Simulation summary

MoI3 in P63/mcm
functional: Boltzmann equation in r²SCAN+U+rVV10
share of the lattice thermal conductivity that is tunnelling between modes at 300 K by the Boltzmann equation in r2SCAN+U: 2.38 %
mean width of the phonons, as a share of their frequency, at 300 K by the Boltzmann equation in r2SCAN+U: 1.36 %

CsSb2S4 in P-1
functional: r²SCAN with independent particles and HSE06's gap, at long wavelengths
long-wave birefringence by independent particles: 0.321
long-wave refractive index by independent particles: 2.80

TiCuSn in P63mc
functional: r²SCAN+rVV10
ratio of the second-greatest to the greatest of the three principal plasma energies: 0.45
share of sunlight that a flat surface absorbs: 51 %
transmittance of daylight through a film 10 nm thick: 31 %
plasmonic quality −ε1/ε2 at 633 nm: 0.00
reflectance at 633 nm: 45 %
contrast of the reflectance between polarisations at 633 nm: 5 points

(211)-oriented Hf2Si surface in I4/mcm
functional: r²SCAN+rVV10
work function: 4.24 eV

MoSb14O24 in P1
functional: r²SCANh
calculated least direct gap: 3.95 eV
calculated band gap with spin-orbit coupling: 3.90 eV
density: 5.10 g/cm³
energy above competing phases: 63 meV/atom

Tm10In3Sb3 in P-62m
functional: r²SCAN+rVV10
bulk modulus: 72 GPa

Ga2SeS in P-3m1
functional: HSE06 hybrid DFT
calculated least direct gap: 2.27 eV

CrBO3 in R-3c
functional: r2SCAN meta-GGA
largest atomic moment: 2.44 μB
magnetisation: 0.00 T
lead of parallel spins over the best other order: -3 meV per magnetic atom

MgAlCrO4 spinel in Imma
functional: r²SCAN+U
volume: 9.9 Å³/atom

(10-10)-oriented ordered Mg0.2Zn0.8Se surface in P3m1
functional: r2SCAN meta-GGA
surface energy: 0.40 J/m2

orthorhombic Sr2Ge in Pnma
functional: HSE06 hybrid DFT
complexity factor of the holes in HSE06: 3.6
hole mass in HSE06, in the lightest direction: 0.21 mₑ
hole mass in HSE06, in the heaviest direction: 2.95 mₑ
least vertical distance from the holes' band to the next, near its edge, in HSE06: 0.03 eV
assured complexity factor of the holes in HSE06: 3.6
assured density-of-states mass of the holes in HSE06: 1.21 mₑ

β-SrGe(PO4)2
functional: G0W0 with spin-orbit coupling
calculated band gap: 7.98 eV

KCuHfSe3 in Cmcm
functional: r2SCAN meta-GGA
bulk modulus: 38 GPa

PbTa3S6 in P63/mcm
functional: r²SCAN+rVV10, from the Fermi surface
mean plasma frequency: 2.31 eV

Ra3Ir2O9 in R-3c
functional: r2SCAN meta-GGA
free path beyond which half of the heat is carried at 300 K by the Boltzmann equation in r2SCAN: 17.6 nm
share of the heat-carrying phonons' scattering that is by four-phonon collisions at 300 K by the Boltzmann equation in r2SCAN: 14.6 %

Ca3Pt2Bi3 in Cmcm
functional: r²SCAN+rVV10
formation energy: -0.84 eV/atom